Q: What does PBE give for ScNbB2 [Pmn2_1]?
A: The lattice constant a is 3.162 angstrom, the unit-cell edge length b is 6.475 angstrom, the cell length c is 4.772 angstrom, the density is 5.422 g/cm^3, the ⟨dNN⟩ is 2.145 angstrom and the closest atom–atom distance is 1.849 angstrom.

Task: estimate the PET-OMat-S (machine-learned potential) result for La2Zn6Pb3Si [P-6m2].
Answer: highest zone-center phonon frequency of the computed cell 208.8 1/cm

Task: estimate the PBE result for a (11-20)-cut slab of LiSn2As2 (around 8 angstroms thick, outermost tin swapped out for zinc).
Answer: calculated direct band gap 0.377 eV

Task: estimate the r²SCAN result for a (110)-cut slab of NiW (around 9 angstroms thick, outermost tungsten swapped out for manganese).
Answer: calculated band gap 0.00 eV

Q: What does PBEsol give for the L10 NiFe(101) surface (film 4.1 angstroms in thickness)?
A: The vacuum work function is 4.75 eV.

Task: estimate the PBE result for the (010) surface of AgInSn [Cm] (10.6 Å film) (remark: doubtful).
Answer: D(E) averaged from about 0.2 eV below to about 0.2 eV above EF 0.383 states/eV per atom

Q: What does PBEsol give for the 4H-SiC(10-10) surface (H-passivated thin film, t = 5.3 Å)?
A: The slab thickness between the outermost non-H nuclei is 4.405 angstrom and the shortest distance between non-H atoms is 1.874 angstrom.

Q: What does r²SCAN give for a neutral N-site vacancy (v_N) (next to 4 V and 2 W) in VW2N3 [Amm2] (supercell size: 30 atoms, reference: pure elements)?
A: The defect formation enthalpy ΔHf is 1.87 eV.

Task: estimate the PET-OMat-S+D3(BJ) (machine-learned potential) result for AlInPAs [Pm].
Answer: average volume per atom 24.0 Å^3/atom

Q: What does PBEsol give for the Ga4GeS8(110) surface [C2/m] (film 7.0 angstroms in thickness) (remark: doubtful: the cells may differ in a second way, such as a distortion that only some of them made, so their differences needn't come from the stated change)?
A: The EA is 4.51 eV.

Q: What does HSE06 give for a F atom occupying an O lattice site (F_O) (site 1 of 3) in ScLuAl2O6 [P-3m1] (1 of 18 replaced)?
A: The calculated largest energy gap near the Fermi level is 5.255 eV, the calculated gap between the highest occupied and lowest unoccupied levels is 0.000 eV, the net spin magnetic moment per cell is 0.985 μB and the highest spin magnetic moment among all atomic sites is 0.189 μB.

Q: What does PBE give for RuNiGe2 [P2_1/m] (remark: doubtful: it includes the strain energy of another functional's geometry)?
A: The enthalpy of formation is -0.24 eV atom⁻¹.

Task: estimate the PBEsol result for AgCu2Sn [Pmn21].
Answer: D(E) averaged from about 0.4 eV below to about 0.4 eV above EF 0.265 states/eV per atom

Task: estimate the WC result for TiNi5 [F-43m].
Answer: D(E) averaged from about 0.4 eV below to about 0.4 eV above EF 1.062 states/eV per atom

Q: What does r2SCAN+D3(BJ) give for Mo4S5SeTe2 [Cm]?
A: The electron effective mass is 0.61 m_e.

Task: estimate the r2SCAN+D3(BJ) result for a sheet of rhombohedral BiI3 [R-3] (2 layers).
Answer: EA 3.86 eV

Q: What does PBE give for a neutral Ge-site vacancy (V_Ge) in LaAuGe [P6_3mc] (cell size N_atoms = 24)?
A: The average outward displacement of the defect's nearest neighbors is -0.041 angstrom and the largest host-atom relaxation distance is 0.082 angstrom.

Q: What does r2SCAN+rVV10 give for a neutral Sn vacancy (site 2 of 3) in Sn9Si3O16 [C222] (28-atom cell, from the pure elements) (remark: doubtful: it includes the strain energy of another functional's geometry)?
A: The defect formation enthalpy ΔHf is 3.43 eV.

Q: What does PBEsol give for the MoP2(010) surface [Cmc2_1] (film 5.6 angstroms in thickness)?
A: The γ_surf is 1.57 J/m^2.

Task: estimate the PET-OMat-S (machine-learned potential) result for LiCuHgI4 [P222].
Answer: enthalpy of formation -0.64 eV atom⁻¹

Q: What does PBE give for the (001) surface of rock-salt YN [Fm-3m] (4.9 Å film)?
A: The ⟨dNN⟩ is 2.267 angstrom, the separation of the film's two opposite outermost atomic planes is 2.330 angstrom and the closest atom–atom distance is 2.267 angstrom.

Q: What does PBEsol give for neutral interstitial O (O_i) in BaSrRu2O6 [Amm2] (supercell size: 30 atoms, reference: pure elements)?
A: The defect formation enthalpy ΔHf is 1.13 eV.

Q: What does HSE06 give for a neutral O-site vacancy (V_O) (next to 2 Zr) in Ba2ZrTiO6 [P4mm] (cell size N_atoms = 40)?
A: The calculated gap between the highest occupied and lowest unoccupied levels is 0.000 eV.

Task: estimate the PBE result for Ta2NbW3 [Pm].
Answer: average volume per atom 17.0 Å^3/atom

Task: estimate the LDA result for Na4Zn2SnGeO8 [P-1].
Answer: electron effective mass 0.31 m_e

Task: estimate the r²SCAN result for HfTi3 [P6_3/mmc].
Answer: D(E) averaged from about 0.2 eV below to about 0.2 eV above EF 0.963 states/eV per atom

Q: What does LDA give for a free-standing 2D crystal of Bi4SSeTe4 [C2/m] (2-layer slab)?
A: The calculated band gap is 0.53 eV.

Task: estimate the PBEsol result for As substituting for Te in SnTe2 [Pa-3] (1 in 16).
Answer: substitution energy E_sub 0.00 eV

Task: estimate the PBEsol result for the In5P3Sb2(100) surface [I-4m2] (film 6.5 angstroms in thickness).
Answer: EA 4.63 eV

Q: What does PBEsol give for the (111) surface of Pd [Fm-3m] (11.4 Å film) (remark: doubtful: it includes the strain energy of another functional's geometry)?
A: The γ_surf is 1.68 J/m^2.
Experiment gives Pd (fcc, Fm-3m) a mean surface energy of 2.1 J/m².

Q: What does PBE give for the TiMoN2(11-20) surface [P-6m2] (film 4.3 angstroms in thickness)?
A: The D(E) averaged from about 0.2 eV below to about 0.2 eV above EF is 0.816 states/eV per atom.

Q: What does PBE give for the (11-20) surface of Li2CdZnP2 [R3m] (4.2 Å film)?
A: The γ_surf is 0.48 J/m^2.